| Formula | Symmetry | System | Theory | Result |
|---|---|---|---|---|
| Sc8AsPBi6 | Immm, no. 71 | +1% (100) biaxial strain | LDA | DOS near EF (about ±0.4 eV) 0.293 states/eV per atom |
| Rb3ScF6 | Fm-3m, no. 225 | - | HSE06+BSE | lowest direct exciton binding energy 2.384 eV; excitation energy of the lowest-lying bright excitonic state 6.085 eV; strong-absorption onset (α = 10 μm⁻¹) 6.551 eV; reflectance at 589 nm 3.971 %; real refractive index (589 nm) 1.498 |